First-principles data

Q: What does DLPNO-CCSD(T)/CBS//B3LYP-D4 plus ωB97M-V/SMD solvation give for the breaking of the Si-O bond in a cluster model of SiO2, Si(OH)2F-OSiH3, on reaction with H3PO4 in the aqueous phase (1 further explicit water, etchant at 1 mol/L, associative path) (remark: this method missed its lab check)?
A: The free energy of activation ΔG_act (25 °C, max. rise from reactants or any prior minimum) is 67.5 kJ/mol and the log10(k_Eyring/s⁻¹) per bond at 25 °C with 1 mol/L etchant is 1.0.

Q: What does ωB97M-V/C-PCM//B3LYP-D4 give for the aqueous oxidation of the Si-Si bond of Si(BH3⁻)(SiH3)(OH)-SiH3 (a cluster model of silicon with boron) by H2O2 (3 further explicit waters, etchant at 1 mol/L, an alternative to the lowest path found, multistep oxidation) (remark: this method missed its lab check)?
A: The free energy of activation ΔG_act (25 °C, max. rise from reactants or any prior minimum) is 130.0 kJ/mol.

Q: What does PBE0-D3(BJ)/SMD//B3LYP-D4 give for the aqueous cleavage of the Si-Si bond of SiH3-SiH3 (a cluster model of silicon) by HF (6 further explicit waters, etchant at 1 mol/L, associative path) (remark: this method missed its lab check)?
A: The free energy of activation ΔG_act (25 °C, max. rise from reactants or any prior minimum) is 102.7 kJ/mol and the log10(k_Eyring/s⁻¹) per bond at 25 °C with 1 mol/L etchant is -5.2.

Q: What does LC-ωPBE-D3(BJ)/SMD//B3LYP-D4 give for Si-H bond breaking by aqueous OH⁻ etchant on silicon (Si(SiH3)3-H cluster model) (4 further explicit waters, etchant at 1 mol/L, associative path) (remark: this method missed its lab check)?
A: The free energy of activation ΔG_act (25 °C, max. rise from reactants or any prior minimum) is 78.5 kJ/mol and the log10(k_Eyring/s⁻¹) per bond at 25 °C with 1 mol/L etchant is -1.0.

Task: estimate the DLPNO-CCSD(T)/CBS//B3LYP-D4 plus ωB97M-V/SMD solvation result for OH⁻ attack on an Al(OH)2(H2O)-PH2 cluster representing AlP with Al–P bond rupture in aqueous medium (3 further explicit waters, etchant at 1 mol/L, hydrolysis) (remark: this method missed its lab check; the metal has fewer neighbors than in many solids, so may react far more easily than its film; the metal may hold too few waters; ωB97M-V's barriers on metals are below measured ones).
Answer: free energy of activation ΔG_act (25 °C, max. rise from reactants or any prior minimum) 35.7 kJ/mol and log10(k_Eyring/s⁻¹) per bond at 25 °C with 1 mol/L etchant 6.5

Task: estimate the ωB97M-V/C-PCM//B3LYP-D4 result for H2F3⁻ attack on a Si(CH3)2(NH2)-NHSiH3 cluster representing SiCN with Si–N bond rupture in aqueous medium (3 further explicit waters, etchant at 1 mol/L, associative path) (remark: this method missed its lab check; probably overstates the barrier, as another protonated group would leave first; ωB97M-V's Si-N barriers are far below those from measured etch rates).
Answer: free energy of activation ΔG_act (25 °C, max. rise from reactants or any prior minimum) 55.0 kJ/mol and log10(k_Eyring/s⁻¹) per bond at 25 °C with 1 mol/L etchant 3.2

Task: estimate the ωB97M-V/C-PCM//B3LYP-D4 result for the aqueous cleavage of the Si-H bond of Si(OSiH3)(SiH3)2-H (a cluster model of silicon's native oxide) by F⁻ with NH4⁺ (3 further explicit waters, etchant at 1 mol/L, its parts already together, associative path) (remark: this method missed its lab check).
Answer: free energy of activation ΔG_act (25 °C, max. rise from reactants or any prior minimum) 76.8 kJ/mol and log10(k_Eyring/s⁻¹) per bond at 25 °C with 1 mol/L pre-associated etchant -0.7

Task: estimate the ωB97M-V/C-PCM//B3LYP-D4 result for aqueous-phase scission of the indium–nitrogen bond in InF2(H2O)-NHIn(OH)2(H2O) (a molecular model for InN) by the F⁻ ion (3 further explicit waters, etchant at 1 mol/L, a path on which the metal first binds the new group) (remark: this method missed its lab check; the metal has fewer neighbors than in many solids, so may react far more easily than its film; the metal may hold too few waters; ωB97M-V's barriers on metals are below measured ones; forms with a further bridge, which can be much lower, were left out).
Answer: free energy of activation ΔG_act (25 °C, max. rise from reactants or any prior minimum) 78.8 kJ/mol and log10(k_Eyring/s⁻¹) per bond at 25 °C with 1 mol/L etchant -1.0